DFT results

Q: What does r2SCAN+D4 give for the (001) surface of titanium niobium chloride Ti2NbCl3 in C2/m?
A: The γ_surf is 0.1 J m-2.

Q: What does r²SCAN give for the (001) surface of Na3Be2ZnP3 in Cmcm (remark: may be polar)?
A: The γ_surf is 1.1 J m-2.

Q: What does r2SCAN+rVV10 give for intermetallic NiPd7In2Al2(012) in Pm (without spin polarization)?
A: The γ_surf is 1.8 J m-2.

Task: estimate the r²SCAN result for the (100) surface of Ag2CdSiSe2S2 in C2 (remark: may be polar).
Answer: γ_surf 0.9 J m-2

Q: What does r2SCAN+rVV10 give for BaSb2Te4(0001) in P63mc?
A: The γ_surf is 0.1 J m-2.

Task: estimate the r²SCAN result for the (10-17) surface of Ni3Al2Si3 in R3m (no spin).
Answer: γ_surf 1.5 J m-2

Q: What does r²SCAN give for BBe2F2O3Rb(10-14) in R32?
A: The γ_surf is 0.5 J m-2.

Task: estimate the PBEsol result for the (11-20) surface of lead niobium oxide PbNb2O6 in R3m.
Answer: γ_surf 0.9 J m-2

Q: What does r²SCAN give for AgHgLiS4Sn(100) in I-4?
A: The γ_surf is 0.4 J m-2.

Q: What does r2SCAN+rVV10 give for the (0001) surface of cesium gallium thorium telluride CsGa3Th3Te3 in P-31m (differently terminated)?
A: The γ_surf is 0.2 J m-2.

Task: estimate the r²SCAN result for the (0001) surface of hafnium bismuth nitride Hf3Bi2N2 in R-3m.
Answer: γ_surf 0.1 J m-2

Task: estimate the r2SCAN+rVV10 result for the (101) surface of cadmium beryllium telluride CdBe4Te5 in P21.
Answer: γ_surf 0.5 J m-2

Q: What does r2SCAN+rVV10 give for intermetallic Rh3PdIn4(211) in Im-3m?
A: The γ_surf is 1.5 J m-2.

Task: estimate the r²SCAN result for Cl10Cr2F2RbTl3V2(011) in P1 (remark: may be polar).
Answer: γ_surf 0.4 J m-2

Task: estimate the r2SCAN+rVV10 result for the (0001) surface of Na2LaSb4O12Br in R-3.
Answer: γ_surf 0.3 J m-2

Q: What does r²SCAN give for the (01-12) surface of potassium manganese antimonide KMn3Sb4 in P-3m1?
A: The γ_surf is 0.6 J m-2.

Q: What does r²SCAN give for the (211) surface of manganese cobalt silicide Mn3Co8Si5 in Pm-3m?
A: The γ_surf is 2.5 J m-2.

Task: estimate the r2SCAN+rVV10 result for the (211) surface of magnesium cadmium hafnium sulfide MgCdHfS4 in Imma.
Answer: γ_surf 0.7 J m-2

Q: What does r²SCAN give for the (1-20) surface of barium mercury hafnium oxide Ba24HgHf5O36 in P-1?
A: The γ_surf is 0.7 J m-2.

Q: What does PBEsol give for the (210) surface of Ta2Os5GeB2 in P4/mbm?
A: The γ_surf is 3.2 J m-2.

Q: What does r2SCAN+rVV10 give for Bi2ClNaOS2(001) in P4/nmm?
A: The γ_surf is 0.3 J m-2.

Q: What does r²SCAN give for CCr2Ge MAX phase(20-23) in P63/mmc?
A: The γ_surf is 1.7 J m-2.

Task: estimate the r²SCAN result for intermetallic YPt2Sn(20-23) in P63/mmc.
Answer: γ_surf 1.4 J m-2

Q: What does r²SCAN give for intermetallic MgZrRh2(210) in Fm-3m?
A: The γ_surf is 2.1 J m-2.

Task: estimate the r²SCAN result for the (10-13) surface of scandium niobium nitride ScNbN2 in P63/mmc.
Answer: γ_surf 2.6 J m-2

Q: What does r²SCAN give for F19H20Mg5O21YZn14(001) in P1?
A: The γ_surf is 0.7 J m-2.

Q: What does r²SCAN give for the (411) surface of scandium germanide Sc4Ge3 in I-43d?
A: The γ_surf is 1.6 J m-2.

Q: What does r²SCAN give for the (10-2) surface of copper vanadium oxide CuV2O6 in P21/c?
A: The γ_surf is 0.6 J m-2.

Task: estimate the r²SCAN result for the (100) surface of SnGe4Si3 in P-43m (remark: may be polar).
Answer: γ_surf 1.1 J m-2

Q: What does PBEsol give for intermetallic U2Co3Be(11-21) in P63/mmc (without spin polarization)?
A: The γ_surf is 2.7 J m-2.

Q: What does r²SCAN give for F5NaOY2(10-11) in P3m1?
A: The γ_surf is 0.5 J m-2.

Task: estimate the r²SCAN result for the (213) surface of MnGaN2 in I-42d.
Answer: γ_surf 1.6 J m-2